GGA-PBE run on MnIrGe (space group Pnma) finished: net spin moment = 1.23 μ_B/atom
HSE run on Mn2AsBr (space group P3m1), at the lattice parameters of Mn2PBr finished: net spin moment = 0.00 μ_B/atom
GGA-PBE run on Pd4Ni3 (space group R-3m), ferromagnetic order finished: net spin moment = 0.50 μ_B/atom
DFT-LDA run on FeRu (space group R-3m) (remark: not the ground state) finished: net spin moment = 0.00 μ_B/atom